Simulation summary

Crystal; System; Functional; Remark; log10 of the rate coefficient for desorption of the gaseous product in s⁻¹ at 250 °C; log10 γ (γ = reaction probability per collision) at 250 °C
amorphous HfO2 with 6.7×10¹⁴ OH/cm²; "reaction O-H* + InMe3 → O-InMe2* + CH4 (InMe3 = trimethylindium) at a full inhibitor layer of aniline (bound by aniline + OH* → C6H6N* + H2O; 4.2 per nm²), less one molecule per cell,, 1.19 nm² periodic slab, gas held at 10 Pa"; transition-state theory on r2SCAN+rVV10; "not checked against measurements; one patch of a glass that a learned potential made; with estimated vibrations"; 12.1; -2.6
amorphous SiO2 with 4.1×10¹⁴ OH/cm²; "reaction O-H* + Ru(EtCp)2 → O-Ru(EtCp)* + EtCpH (Ru(EtCp)2 = bis(ethylcyclopentadienyl)ruthenium) at a full inhibitor layer of bis(dimethylamino)dimethylsilane (bound by SiMe2(NMe2)2 + H* → SiC4H12N* + C2H7N; 2.1 per nm²), less one molecule per cell,, 1.45 nm² periodic slab, gas held at 10 Pa"; transition-state theory on optB88-vdW//r2SCAN+rVV10; "not checked against measurements; one patch of a glass that a learned potential made; the reference layer relaxed to a lower form; the slab has a lower form; with estimated vibrations"; 6.0; -16.9